Calculations on La2NiTiO6 (space group R-3, #148) with r²SCAN+U yield a crystal density of 6.59 g/cm^3. Calculations on Ag3GeI2F6 (space group C2/m, #12) with DFT-r2SCAN yield a lightness (L*) of 31, an a* of 3, a CIELAB yellow-blue coordinate b* of -6 and a CIELAB chroma of 7. With DFT-r2SCAN, we obtain for Zr6MnGe2 (space group P-62m, #189) a 4p-projected electron count per Ge site in the occupied bands of 3.2 and a band center ε_4p − EF of occupied Ge states of -2.56 eV. Calculations on SrMg6Ga4 (space group P-6m2, #187) with DFT-r2SCAN yield a principal EFG component Vzz at the Sr site of -1.14 ×10²¹ V/m², a Sr-site field-gradient asymmetry parameter of 0.00, a magnitude of e²qQ/h at the Sr site of 8.43 MHz and a max. NQR freq. (Sr) of 1.40 MHz. With DFT-r2SCAN, we obtain for Y2RuGe2 (space group C2/m, #12) a slope of ln(magnetic moment) vs. ln(volume) of -1.61 and a modulus of hydrostatic compression of 103 GPa. With DFT-r2SCAN, we obtain for Hf3Fe2Zn (space group P4/mmm) a largest local spin moment inside an integration sphere of 1.40 μ_B. With DFT-r2SCAN, we obtain for Zr3RhIr2Ga3 (space group P-62m) an absorption cross section per unit volume of a small sphere in water from 400 to 700 nm of 9.6 μm²/μm³ and an absorption cross section per unit volume of a small sphere in water from 700 to 1350 nm of 6.3 μm²/μm³. Calculations on K4Ce3AgS8 (space group R-3m, #166) with r²SCAN+rVV10 yield a spin polarization P of the electric current of 100 %. With DFT-r2SCAN, we obtain for Ca4Cu3Ga (space group Pmm2, #25) an elastic constant C11 of 47.2 GPa, an elastic constant C12 of 29.3 GPa, an elastic constant C13 of 33.5 GPa, an elastic constant C22 of 70.5 GPa, an elastic constant C23 of 30.3 GPa and an elastic constant C33 of 48.3 GPa. Calculations on Y2ZrS5 (space group Cmcm, #63) with r²SCAN+rVV10 yield a formation energy from the elements of -2.10 eV atom⁻¹. With r²SCAN+rVV10, we obtain for Ba3GeSe5 (space group Pnma, #62) an electron effective mass along [010] of 0.48 m_e, a me* along c of 1.5 m_e and an a-axis electron effective mass of 1.9 m_e. Calculations on Pd9Sb2Te (space group P4/mmm) with DFT-r2SCAN yield a plasma energy of 3.36 eV, a square root of the mean-square Fermi velocity of 3.24 ×10⁵ m/s, a figure of merit ρ0λ of 15.8 ×10⁻¹⁶ Ω m², a smallest principal plasma frequency of 3.35 eV, a maximum plasma energy ħω_p of 3.38 eV and a ρλ product along the best axis of 15.7 ×10⁻¹⁶ Ω m². Calculations on YCrO4 (space group I4122) with r²SCAN+U yield a principal EFG component Vzz at the Y site of 2.57 ×10²¹ V/m², an Y-site field-gradient asymmetry parameter of 0.62, a principal EFG component Vzz at the Cr site of 10.6 ×10²¹ V/m², a Cr-site field-gradient asymmetry parameter of 0.30, a magnitude of e²qQ/h at the Cr site of 38.6 MHz and a max. NQR freq. (Cr) of 19.6 MHz. Calculations on Mg5Ni2Ga12 (space group Cmmm, #65) with DFT-r2SCAN yield a Ni 3d contribution to N(EF) in states per eV per Ni atom of 0.43, a Ga 4s contribution to N(EF) in states per eV per Ga atom of 0.074 and a Ga 4p contribution to N(EF) in states per eV per Ga atom of 0.27. Calculations on Ti2PdPtCu2Ga2 (space group P-4m2, #115) with DFT-r2SCAN yield a maximum ρλ over the transport axes of 25.8 ×10⁻¹⁶ Ω m². Calculations on Ba2Ni5Si4 (space group C2/m, #12) with DFT-r2SCAN yield a lightness (L*) of 73, an a* of 2, a CIELAB yellow-blue coordinate b* of 9 and a CIELAB chroma of 9.